Simulation summary

crystal	symmetry	system	functional	remark	result
TiPt$_{4}$	-	(001) surface slab, about 14 Å thick, orientation given in the ordered crystal's axes, with nickel in place of the outermost platinum	r2SCAN	-	mean density of states in a window of roughly ±0.2 eV centred on E$_{F}$ 0.858 states/eV per atom
CoSn$_{4}$	I4$_{1}$/acd	(001) slab, film thickness 17.3 Å	HSE06	doubtful	mean density of states in a window of roughly ±0.2 eV centred on E$_{F}$ 0.394 states/eV per atom
La$_{2}$Ni$_{2}$Ga	Cmmm	-	r2SCAN+SOC	-	mean density of states in a window of roughly ±0.2 eV centred on E$_{F}$ 0.665 states/eV per atom
Ti$_{2}$NbSn	Ama2	(110) slab, film thickness 4.3 Å	r2SCAN	-	mean density of states in a window of roughly ±0.2 eV centred on E$_{F}$ 1.206 states/eV per atom
Cu$_{8}$Ge	I4/mmm	(100) slab, film thickness 15.3 Å	r2SCAN+SOC	-	mean density of states in a window of roughly ±0.2 eV centred on E$_{F}$ 0.269 states/eV per atom
CoSeS	P3m1	sheet, 3 layers	LDA	-	mean density of states in a window of roughly ±0.2 eV centred on E$_{F}$ 0.675 states/eV per atom
CaTaGe	P4/nmm	(101) surface, 10.8 Å film	r2SCAN+SOC	-	mean density of states in a window of roughly ±0.2 eV centred on E$_{F}$ 0.547 states/eV per atom
Ti5Ru3	P4/mmm	(110) surface, 4.3 Å film	r2SCAN	-	mean density of states in a window of roughly ±0.2 eV centred on E$_{F}$ 1.222 states/eV per atom
Fe	R-3m	(0001) surface, 7.7 Å film	r2SCAN	-	mean density of states in a window of roughly ±0.2 eV centred on E$_{F}$ 1.077 states/eV per atom; spin polarization P close to the Fermi level -75.15 %; largest local magnetic moment (spin contribution) 2.804 Bohr magnetons
YZn2Ga2	I4/mmm	-	r2SCAN	-	mean density of states in a window of roughly ±0.2 eV centred on E$_{F}$ 0.220 states/eV per atom
TiAu$_{2}$	I4/mmm	(101) slab, film thickness 15.8 Å	HSE06	-	mean density of states in a window of roughly ±0.2 eV centred on E$_{F}$ 0.256 states/eV per atom; spin polarization P close to the Fermi level 11.27 %; largest local magnetic moment (spin contribution) 1.172 Bohr magnetons
Ti$_{6}$Sn$_{2}$O	P$\bar{3}$m1	-	PBEsol	-	mean density of states in a window of roughly ±0.2 eV centred on E$_{F}$ 0.988 states/eV per atom
Ir2Co5	R-3m	-	optB88-vdW	-	mean density of states in a window of roughly ±0.2 eV centred on E$_{F}$ 1.370 states/eV per atom; spin polarization P close to the Fermi level -22.08 %; largest local magnetic moment (spin contribution) 1.641 Bohr magnetons
Ag$_{5}$In$_{2}$Sn$_{2}$	P$\bar{1}$	-	PBEsol+D3+SOC	-	mean density of states in a window of roughly ±0.2 eV centred on E$_{F}$ 0.273 states/eV per atom
PdCo2Ge2	P4/mbm	(100) surface, 6.8 Å film	HSE06	-	mean density of states in a window of roughly ±0.2 eV centred on E$_{F}$ 0.259 states/eV per atom; spin polarization P close to the Fermi level -6.56 %; largest local magnetic moment (spin contribution) 1.905 Bohr magnetons
L12 UAl$_{3}$	-	(111) slab, film thickness 4.9 Å	LDA	not the ground state	mean density of states in a window of roughly ±0.2 eV centred on E$_{F}$ 1.881 states/eV per atom; spin polarization P close to the Fermi level 45.68 %; largest local magnetic moment (spin contribution) 2.003 Bohr magnetons
Ti$_{2}$Te	I4/mmm	(100) slab, film thickness 8.7 Å	HISS	-	mean density of states in a window of roughly ±0.2 eV centred on E$_{F}$ 0.450 states/eV per atom
Zr$_{2}$FeSi$_{2}$	P4/mbm	-	HSE06	-	mean density of states in a window of roughly ±0.2 eV centred on E$_{F}$ 0.347 states/eV per atom
Co5NiGa6	Cmmm	(010) surface, 12.0 Å film	PBEsol	-	mean density of states in a window of roughly ±0.2 eV centred on E$_{F}$ 0.559 states/eV per atom; largest local magnetic moment (spin contribution) 0.000 Bohr magnetons
Mn4AuC2As	P-6m2	(11-20) surface, 4.4 Å film	PBEsol	-	mean density of states in a window of roughly ±0.2 eV centred on E$_{F}$ 0.648 states/eV per atom; spin polarization P close to the Fermi level -9.72 %; largest local magnetic moment (spin contribution) 2.583 Bohr magnetons
Ta4ZnGaC2	P-6m2	(11-20) surface, 6.2 Å film	optB88-vdW	-	mean density of states in a window of roughly ±0.2 eV centred on E$_{F}$ 0.607 states/eV per atom
Ti$_{5}$TaIn$_{4}$	P4/mmm	-	PBEsol	-	mean density of states in a window of roughly ±0.2 eV centred on E$_{F}$ 0.995 states/eV per atom; G$_{VRH}$ 47.29 GPa; VRH Young's modulus 124.7 GPa; second-order elastic constant C$_{11}$ 198.2 GPa; second-order elastic constant C$_{12}$ 41.31 GPa; second-order elastic constant C$_{13}$ 97.77 GPa
ordered Hf$_{0.5}$Ti$_{0.5}$MoN$_{2}$	C2/m	(010) slab, film thickness 7.2 Å	r2SCAN+rVV10	-	mean density of states in a window of roughly ±0.2 eV centred on E$_{F}$ 0.497 states/eV per atom
InCrO$_{2}$	R$\bar{3}$m	(11$\bar{2}$0) slab, film thickness 7.5 Å	LDA	-	mean density of states in a window of roughly ±0.2 eV centred on E$_{F}$ 0.443 states/eV per atom; spin polarization P close to the Fermi level 49.01 %; largest local magnetic moment (spin contribution) 2.972 Bohr magnetons